Calculated properties

r2SCAN, from the Fermi surface predicts that Ru<sub>2</sub>LaSi<sub>2</sub> [I4/mmm] has an average Drude plasma frequency of 4.19 eV.
r2SCAN, from the Fermi surface gives Nb<sub>8</sub>S [Amm2] an average Drude plasma frequency of 4.82 eV.
r2SCAN, from the Fermi surface gives Au<sub>2</sub>Sr<sub>3</sub>Te<sub>2</sub> [R-3m] an average Drude plasma frequency of 1.98 eV.
PBEsol, from the Fermi surface gives SnRuPa [Pnma] an average Drude plasma frequency of 2.87 eV.
PBE, from the Fermi surface gives Sc<sub>3</sub>P [Pnma] an average Drude plasma frequency of 1.15 eV.
PBE, from the Fermi surface predicts that Co<sub>3</sub>YGe<sub>2</sub> [P6/mmm] has an average Drude plasma frequency of 3.85 eV.
r2SCAN, from the Fermi surface gives Cu<sub>3</sub>BaTe<sub>3</sub> [P6<sub>3</sub>/m] an average Drude plasma frequency of 2.13 eV.
r2SCAN, from the Fermi surface gives Pd2BeSi [Fm-3m] an average Drude plasma frequency of 8.16 eV.
r2SCAN+rVV10, from the Fermi surface predicts that 1T-tantalum carbosulfide has an average Drude plasma frequency of 4.17 eV.
r2SCAN, from the Fermi surface gives Ni<sub>3</sub>LiN [Pm-3m] an average Drude plasma frequency of 3.13 eV.
r2SCAN, from the Fermi surface predicts that Au<sub>2</sub>BaSb<sub>2</sub> [P4/nmm] has an average Drude plasma frequency of 4.22 eV.
PBEsol, from the Fermi surface gives LaPdH4 [Cmcm] an average Drude plasma frequency of 3.64 eV.
r2SCAN+rVV10, from the Fermi surface gives PtPrSb [P6<sub>3</sub>mc] an average Drude plasma frequency of 2.27 eV.
r2SCAN, from the Fermi surface predicts that Ir<sub>2</sub>VB<sub>2</sub> [Cc] has an average Drude plasma frequency of 1.89 eV.
r2SCAN+rVV10, from the Fermi surface gives Sr2InN [Cmcm] an average Drude plasma frequency of 2.51 eV.
r2SCAN, from the Fermi surface predicts that Sn<sub>5</sub>Ru<sub>4</sub>Ni<sub>2</sub>Y<sub>3</sub> [Immm] has an average Drude plasma frequency of 2.58 eV.